Co2NiIr2Al5 (P1, No. 1), P1 order / PBEsol / atomic volume: 12.3 Å³ per atom
Ge4SeTe3 (Cm, No. 8), -3.6% biaxial strain in the (001) plane / r²SCAN / atomic volume: 26.6 Å³ per atom